Formula & Case & Method & Remark & Reaction energy with each species adsorbed separately [eV] \\
\hline
PH_ads → H_ads + P_ads on the (111) surface of platinum & - & optB88-vdW//rev-vdW-DF2 & not checked against measurements & -0.45 \\
the reaction Ir(CH3C(O)CHC(CH2)O)(acac)* → Ir(acac)* + CH3C(O)CHC(CH2)O* on Ir(100) & acac: acetylacetonate & r²SCAN+rVV10//rev-vdW-DF2 & this method puts whole depositions too far uphill & -0.32 \\
the reaction TiCpCl3* → TiCl3* + (Cp)* on Si/Ti-terminated Ti5Si3(0001) & - & RPBE//rev-vdW-DF2 & this method puts whole depositions too far uphill; the program warned about an electronic state & -1.31 \\
surface step MoCl$_{5}$* + Si* → MoCl$_{4}$* + SiCl* on the Mo/Si-terminated (110) surface of tetragonal MoSi$_{2}$ & - & r²SCAN+rVV10//rev-vdW-DF2 & this method puts whole depositions too far uphill & -0.22 \\